Simulation summary

- Mg4Sn2S3Te3 (space group P3m1, No. 156): HSE06 hybrid DFT calculated band gap 0.4 eV
- GeC2N2Se2 (space group P-1, No. 2): DFT-LDA calculated band gap 1.8 eV
- CoPt3Ti3Al (space group C222, No. 21), using the CoAg3Ti3Al cell parameters: OFR2 calculated band gap 0.0 eV
- Cd2YPt (space group Cmcm, No. 63): HSE06 hybrid DFT calculated band gap 0.0 eV
- VIn2AlO6 (space group R3, No. 146): LAK calculated band gap 0.9 eV
- CuCdGe2As4 (space group I-4), -2.4% biaxial strain in the (001) plane: WC calculated band gap 0.0 eV
- RbKBrI (space group P4/mmm), -1.6% biaxial strain in the (110) plane: PBE0@PBE calculated band gap 6.0 eV
- Hf4Ta4TeSe3 (space group I4mm, No. 107): HSE06+D3(BJ) calculated band gap 0.0 eV
- C6N4 (space group P-43m): DD-PBE0 calculated band gap 5.7 eV
- YNiAg (space group Pmma): TM calculated band gap 0.0 eV
- MnPd11 (space group Immm), no spin: r2SCAN meta-GGA calculated band gap 0.0 eV
- Cd2LaInSi (space group I4mm, No. 107): HSE06 hybrid DFT calculated band gap 0.0 eV
- Au2AlGaS4 (space group I222): GW (G₀W₀@HSE06) calculated band gap 2.0 eV
- C8H6N2O2S4 (space group P-1, No. 2), at p = 6 GPa: HSEsol calculated band gap 1.2 eV
- Ti4C3O (space group R-3m, No. 166): HSE06 hybrid DFT calculated band gap 0.0 eV
- C2H5Cl (space group P2_1/c, No. 14), at p = 1 GPa: HSE06+D3(BJ) calculated band gap 7.3 eV